Calculated properties

| compound | space group | system | functional | result |
|---|---|---|---|---|
| CaRh2B2 | Fddd | neutral calcium antisite on the rhodium site, 30-atom supercell | TPSS | density of states within about 0.4 eV of the Fermi level 0.323 states/eV per atom |
| rutile HfO2 | P4_2/mnm | (0 0 1) slab, film thickness 9.6 Å | r2SCAN meta-GGA | surface energy 2.02 J/m2 |